Calculated properties

| Formula | Space group | System | Method | Substitution energy E_sub [eV] |
|---|---|---|---|---|
| La2PtSe | R-3m | Cl substituting for Se, 1 in 7 | r²SCAN | 0.19 |